Computed values

L12 ScAl₃
functional: r²SCAN
current spin polarization P (majority minus minority): 0.00 %
ħω_p (minimum over directions): 5.94 eV
max. eigenvalue of the ω_p tensor: 5.94 eV
resistivity–MFP product: 13.2 10⁻¹⁶ Ω m²
ρ × λ (best axis): 13.2 10⁻¹⁶ Ω m²
ρ × λ (worst-case axis): 13.2 10⁻¹⁶ Ω m²

HfIr₃ (P6₃/mmc)
functional: r²SCAN
current spin polarization P (majority minus minority): 0.00 %
ħω_p (minimum over directions): 4.57 eV
max. eigenvalue of the ω_p tensor: 4.87 eV
resistivity–MFP product: 10.9 10⁻¹⁶ Ω m²
ρ × λ (best axis): 9.0 10⁻¹⁶ Ω m²
ρ × λ (worst-case axis): 12.1 10⁻¹⁶ Ω m²

Ta₂Co₃Ge (P6₃/mmc)
functional: r²SCAN
current spin polarization P (majority minus minority): 0.00 %
ħω_p (minimum over directions): 1.99 eV
max. eigenvalue of the ω_p tensor: 2.20 eV
resistivity–MFP product: 18.8 10⁻¹⁶ Ω m²
ρ × λ (best axis): 18.1 10⁻¹⁶ Ω m²
ρ × λ (worst-case axis): 20.4 10⁻¹⁶ Ω m²

Co3BeAl2 (P-3m1)
functional: r²SCAN
current spin polarization P (majority minus minority): 0.00 %
ħω_p (minimum over directions): 4.94 eV
max. eigenvalue of the ω_p tensor: 5.10 eV
resistivity–MFP product: 12.3 10⁻¹⁶ Ω m²
ρ × λ (best axis): 12.2 10⁻¹⁶ Ω m²
ρ × λ (worst-case axis): 12.5 10⁻¹⁶ Ω m²

TiFeOs₂Al₂ (Cmmm)
functional: r²SCAN
current spin polarization P (majority minus minority): 0.00 %
ħω_p (minimum over directions): 1.86 eV
max. eigenvalue of the ω_p tensor: 3.85 eV
resistivity–MFP product: 16.9 10⁻¹⁶ Ω m²
ρ × λ (best axis): 12.2 10⁻¹⁶ Ω m²
ρ × λ (worst-case axis): 44.3 10⁻¹⁶ Ω m²

Zr4Si5Se (Cmcm)
functional: r²SCAN
current spin polarization P (majority minus minority): 0.00 %

Tc3FeAl8 (P4/mmm)
functional: r²SCAN
current spin polarization P (majority minus minority): 23 %
ħω_p (minimum over directions): 2.50 eV
max. eigenvalue of the ω_p tensor: 2.95 eV
resistivity–MFP product: 22.2 10⁻¹⁶ Ω m²
ρ × λ (best axis): 19.2 10⁻¹⁶ Ω m²
ρ × λ (worst-case axis): 24.0 10⁻¹⁶ Ω m²

PrRu2Si2 (Fddd)
functional: r²SCAN
current spin polarization P (majority minus minority): 0.00 %
ħω_p (minimum over directions): 2.65 eV
max. eigenvalue of the ω_p tensor: 3.98 eV
resistivity–MFP product: 18.9 10⁻¹⁶ Ω m²
ρ × λ (best axis): 13.3 10⁻¹⁶ Ω m²
ρ × λ (worst-case axis): 26.2 10⁻¹⁶ Ω m²

PaNi (Cmcm)
functional: r²SCAN
current spin polarization P (majority minus minority): 0.00 %
ħω_p (minimum over directions): 4.35 eV
max. eigenvalue of the ω_p tensor: 5.27 eV
resistivity–MFP product: 8.7 10⁻¹⁶ Ω m²
ρ × λ (best axis): 7.7 10⁻¹⁶ Ω m²
ρ × λ (worst-case axis): 11.3 10⁻¹⁶ Ω m²

HfIrSi (Pnma)
functional: r²SCAN
current spin polarization P (majority minus minority): 0.00 %
ħω_p (minimum over directions): 2.50 eV
max. eigenvalue of the ω_p tensor: 3.11 eV
resistivity–MFP product: 18.9 10⁻¹⁶ Ω m²
ρ × λ (best axis): 16.1 10⁻¹⁶ Ω m²
ρ × λ (worst-case axis): 23.8 10⁻¹⁶ Ω m²

NbRh (Pmma)
functional: r²SCAN
current spin polarization P (majority minus minority): 0.00 %
ħω_p (minimum over directions): 4.32 eV
max. eigenvalue of the ω_p tensor: 5.94 eV
resistivity–MFP product: 8.3 10⁻¹⁶ Ω m²
ρ × λ (best axis): 6.7 10⁻¹⁶ Ω m²
ρ × λ (worst-case axis): 12.3 10⁻¹⁶ Ω m²

ThIr₂ (Fd-3m)
functional: r²SCAN
current spin polarization P (majority minus minority): 0.00 %
ħω_p (minimum over directions): 4.17 eV
max. eigenvalue of the ω_p tensor: 4.17 eV
resistivity–MFP product: 10.4 10⁻¹⁶ Ω m²
ρ × λ (best axis): 10.4 10⁻¹⁶ Ω m²
ρ × λ (worst-case axis): 10.4 10⁻¹⁶ Ω m²

Ta₃Co₂Ni₄ (I4/mmm)
functional: r²SCAN
current spin polarization P (majority minus minority): 0.00 %
ħω_p (minimum over directions): 1.97 eV
max. eigenvalue of the ω_p tensor: 3.35 eV
resistivity–MFP product: 19.6 10⁻¹⁶ Ω m²
ρ × λ (best axis): 15.0 10⁻¹⁶ Ω m²
ρ × λ (worst-case axis): 51.7 10⁻¹⁶ Ω m²

AcAl₄ (Imma)
functional: r²SCAN
current spin polarization P (majority minus minority): 0.00 %
ħω_p (minimum over directions): 3.59 eV
max. eigenvalue of the ω_p tensor: 5.39 eV
resistivity–MFP product: 18.6 10⁻¹⁶ Ω m²
ρ × λ (best axis): 13.7 10⁻¹⁶ Ω m²
ρ × λ (worst-case axis): 23.8 10⁻¹⁶ Ω m²

MoIr2 (Cmcm)
functional: r²SCAN
current spin polarization P (majority minus minority): 0.00 %
ħω_p (minimum over directions): 4.50 eV
max. eigenvalue of the ω_p tensor: 7.26 eV
resistivity–MFP product: 8.1 10⁻¹⁶ Ω m²
ρ × λ (best axis): 5.7 10⁻¹⁶ Ω m²
ρ × λ (worst-case axis): 13.8 10⁻¹⁶ Ω m²

Sc2CuAl3 (R-3m)
functional: r²SCAN
current spin polarization P (majority minus minority): 0.00 %
ħω_p (minimum over directions): 4.64 eV
max. eigenvalue of the ω_p tensor: 5.10 eV
resistivity–MFP product: 11.0 10⁻¹⁶ Ω m²
ρ × λ (best axis): 9.6 10⁻¹⁶ Ω m²
ρ × λ (worst-case axis): 12.0 10⁻¹⁶ Ω m²